{"formula": "orthorhombic V2MoO8", "sg": "Cmm2", "case": "uniaxially strained by -0.75% along [010]", "xc": "HSE12", "calculated bandgap [eV]": 2.68}
{"formula": "CGe", "sg": "C2/m", "xc": "r2SCAN", "theoretical density [g/cm3]": 5.801, "mean NN distance [Å]": 1.796, "unit cell dimension a [Å]": 10.45, "b lattice parameter [Å]": 3.242, "lattice parameter c [Å]": 5.774, "conventional unit-cell parameter β [deg]": 97.65}
{"formula": "Zr2In", "sg": "I4/mmm", "xc": "LDA", "volume per atom [Å³/atom]": 21.3}
{"formula": "orthorhombic IrGe", "sg": "Pnma", "case": "with the lattice vectors of IrSi", "xc": "MS-B86bl", "mean density of states in a window of roughly ±0.2 eV centred on E_F [states/eV per atom]": 0.442}